compound, system, theory, remark, ground-state intrinsic atomic orbital charge q_IAO of O [e]
nitrogen-containing SiO2 on the (110) surface of silicon, O atom (bonded to 2 Si at 1.62 to 1.66 Å with an angle of 135°; 0.2 Å into the amorphous SiO2 from the interface) in a stack, hybrid DFT (HSE06), one small model of the interface, -0.91